compound, symmetry, functional, remark, highest zone-center phonon frequency [cm⁻¹]
ScTaGa, P4/nmm, PET-OMat-S (machine-learned potential), without LO-TO splitting, 220
BaNiSnGe2, I4mm, PBEsol, without LO-TO splitting, 207
Mg3Sc4Ru, P4/mmm, PET-OMat-S (machine-learned potential), without LO-TO splitting, 294
Co2Pt2NiAl, C2/m, PBEsol, without LO-TO splitting, 351
K2VCl3F, Immm, PET-OMat-S+D3(BJ) (machine-learned potential), not the ground state; without LO-TO splitting, 452
ZrRuPdGa, I-4m2, PBEsol, without LO-TO splitting, 222
K3Sb2, C2/c, PBEsol, without LO-TO splitting, 178
ScRh4Ga3, R-3m, PBEsol, without LO-TO splitting, 270